HSE06 on r2SCAN+rVV10 geometries run on polar orthorhombic (Pca21) Hf0.5Zr0.5O2 with Ga on 12.5% of the cation sites and compensating vacancies on 3.12% of the O sites, stress-free, one quasi-random Hf14Zr14Ga4O62 cell, lowest unconstrained path found for polarization reversal in 32 formula units (remark: not checked against measurements) finished: energy barrier to polarisation reversal, ΔEb = 71.8 meV per formula unit
r²SCAN run on alpha-Si3N4, interstitial Ta finished: nearest-neighbour Ta–N distance, charge state +4 = 2.21 angstrom, nearest-neighbour Ta–N distance, charge state +3 = 2.35 angstrom, nearest-neighbour Ta–N distance, charge state +2 = 2.34 angstrom, nearest-neighbour Ta–N distance, charge state +1 = 2.38 angstrom, nearest-neighbour Ta–N distance, charge state -1 = 2.36 angstrom, nearest-neighbour Ta–N distance, charge state -2 = 2.16 angstrom
LDA run on wurtzite AlN with Mg on 16.7% of the cation sites and Hf on 16.7% of the cation sites, stress-free, one quasi-random Al32Mg8Hf8N48 cell, single domain (remark: not checked against measurements) finished: C11 = 306 GPa, C12 = 144 GPa, C13 = 127 GPa, C33 = 216 GPa, C44 = 96 GPa
r²SCAN run on O-deficient site (V_O) with added S close to the a-HfO2/a-In3GaZn2O8 interface, 0.5 angstroms inside the In3GaZn2O8 (amorphous) from interface 1 (remark: one site in one model; one charge is only metastable; the glass itself may hold the carrier; the same calculation in HSE06 missed its lab check) finished: (+1/0) charge transition level above the VBM of amorphous In3GaZn2O8 = -0.27 eV
PBEsol ΔSCF on r2SCAN+rVV10 geometries run on amorphous Al2O3 with 7.2 OH per nm², C atom (in C12H31N4W; bonded to N and 3 C; one of 2 alike) of reacted W(NtBu)2(NMe2)2 (turned into C12H31N4W (with H from the slab, on O)), coverage 0.45 per nm² (remark: not checked against measurements; one small patch, and a learned potential made the glass; the surface is metastable, as it has a lower form; other products may be lower) finished: core-level C 1s binding-energy shift (relative to C bonded to N and 3 C in gaseous W(NtBu)2(NMe2)2) = 0.33 eV
transition-state theory with Eckart tunneling on ωB97M-V//ωB97X-D3(BJ) run on the gas-phase protolysis TiI4 + HCOOH → Ti(HCOO)I3 + HI (remark: this method missed its lab check on rates) finished: log10 of the reaction efficiency k/k_coll at 100 °C in the high-pressure limit = -8.3, log10 of the reaction efficiency k/k_coll at 200 °C in the high-pressure limit = -7.5, log10 of the reaction efficiency k/k_coll at 300 °C in the high-pressure limit = -6.9, log10 of the reaction efficiency k/k_coll at 400 °C in the high-pressure limit = -6.5
ωB97M-V//PBE0-D3(BJ) run on gas-phase reaction InMe2(OiPr) + H2O → InMe(OH)(OiPr) + CH4 (remark: not checked against measurements; the barrier from the reactants' complex may be much higher) finished: HTS − ΣH(separated reactants) at 298 K, one step = 58.0 kJ mol⁻¹, GTS − ΣG(separated reactants) at 298 K and 1 bar, one step = 104 kJ mol⁻¹, GTS − ΣG(separated reactants) at 500 K and 1 bar, one step = 136 kJ mol⁻¹, GTS − ΣG(separated reactants) at 700 K and 1 bar, one step = 168 kJ mol⁻¹
r²SCAN run on amorphous In-Ga-Zn oxide (In:Ga:Zn = 2:1:1), In atom (with a share of the trapped electrons; neighbours O at 2.12, 2.12, 2.13 and 2.58 Å; nearest metal In at 2.73 Å; 4.97 Å from the defect) at interstitial H (charge -1; as a hydroxyl; nearest metals In at 2.7 Å, In at 2.8 Å, In at 2.9 Å, Ga at 2.9 Å and Ga at 2.9 Å) (remark: a learned potential made the glass; metals trap two of the electrons, and in HSE06 such forms are almost never as stable as charge +1; includes a lasting rearrangement of the glass) finished: gain ΔNs in sphere-integrated s-state occupation, referenced to the same atom in the defect-free system = 0.10
PBE0-D3(BJ)/SMD//B3LYP-D4 run on Ge–Si oxidation by HO2⁻(aq) in SiGe modeled as the GeH(SiH3)2-SiH3 cluster, stepwise oxidative pathway, 1 M etchant, 3 added explicit waters (remark: this method missed its lab check; ωB97M-V's barriers for Ge and SiGe are far above those from measured etch rates) finished: free energy of activation ΔG_act (25 °C, max. rise from reactants or any prior minimum) = 47.8 kJ mol⁻¹, base-10 logarithm of the per-bond Eyring rate in s⁻¹ at 25 °C and an etchant concentration of 1 mol L⁻¹ = 4.4
harmonic transition-state theory on RPBE//rev-vdW-DF2 run on loss of one Br atom from adsorbed MoBr4 to the Mo(110) surface, leaving MoBr3* and Br*, at a nitrogen precoverage of 8.0 atoms per nm², slab cell with a surface area of 1.12 nm² (remark: the layer rearranges into a higher form than its reference, and a lower one may exist; an adsorbed state may be short-lived; it may split as it lands; the saddle has no imaginary mode on a rigid slab) finished: log10 kf(200 °C) in s⁻¹ = 8.1, log10 kf(300 °C) in s⁻¹ = 8.9, log10 kf(400 °C) in s⁻¹ = 9.5
r2SCAN+rVV10 run on fluorinated monoclinic HfO2(-111) surface (18.3 F/nm²), C atom (bonded to H and 2 C; one of 5 alike) of intact adsorbed aniline, coverage = 0.76/nm2 (remark: the surface is metastable, as it has a lower form; a bond of the surface opens) finished: C–H bond length = 1.08 angstrom, d_C-C = 1.39 angstrom, Δz above the uppermost heavy atom of the adsorbate-free surface = 1.4 angstrom
r2SCAN+rVV10//rev-vdW-DF2 run on O-precovered Rh(211) (16.9 × 10¹⁴ O cm⁻²): O2* → 2 O*, slab cell with a surface area of 1.07 nm² (remark: not checked against measurements; the surface itself rearranges; the energy of spin polarization is rev-vdW-DF2's; the layer rearranges into a higher form than its reference, and a lower one may exist; an adsorbed state may be short-lived; the layer has a lower arrangement that the search missed; may include a further rebuilding of the surface; the layer is metastable; the products may have a lower form, or attract; the slab's lower magnetic state isn't used) finished: reaction energy E_rxn, non-interacting separate adsorbates = -0.09 eV
HSE06 run on O vacancy in W(110)/a-SiO2/W(110) with Δn_O = +1.8 nm⁻², 2-fold Si-coordinated site in a-SiO2, 7.5 Å from the electrode's outermost plane at interface 1, 8.8×10¹³ cm⁻² (remark: one site in one model) finished: charge state q(EF = EF,electrode) = 0.00 e, number of electrons transferred from the defect to the electrode (Bader) = 0.15, d_min(Si–Si) across the vacancy = 2.43 angstrom
LAK on r2SCAN geometries run on a-InGaO (In:Ga = 2:1), O atom (bonded to 3 In and 1 Ga; 2.95 Å from the defect) at an O vacancy (charge +2; the missing O was bonded to 2 In and 1 Ga; nearest metals Ga at 1.8 Å, In at 2.5 Å, In at 2.6 Å, In at 2.9 Å and In at 3.4 Å) (remark: such values missed their lab check; a learned potential made the glass; includes a lasting rearrangement of the glass) finished: ¹⁷O C_Q = 1.88 MHz
r²SCAN run on CuAl2 (I4/mcm), Mo on Al's site, rich limits set by the pure elements or spontaneous vacancies, ignoring other compounds (remark: not checked against measurements) finished: heat of solution of bulk molybdenum at the Cu-rich limit = 0.45 eV, heat of solution of bulk molybdenum at the Al-rich limit = 0.69 eV
ωB97X-D3(BJ) run on gas-phase complex formed between HfCl4 and Si(OH)(CH3)(OSiH3)2 before they react to yield Hf(OSi(CH3)(OSiH3)2)Cl3 and HCl, singlet; second reactant: a molecular model of a silanol beside a methyl; surface modeled: a low-k organosilicate finished: scissile Hf–Cl bond distance = 2.43 angstrom, Mayer bond index of the Hf-Cl bond that the reaction cleaves = 0.93, scissile H–O bond distance = 0.97 angstrom, Mayer bond index of the H-O bond that the reaction cleaves = 0.89, Hf-O bond distance (bond that forms during the reaction) = 2.34 angstrom, Mayer bond index of the Hf-O bond that the reaction creates = 0.34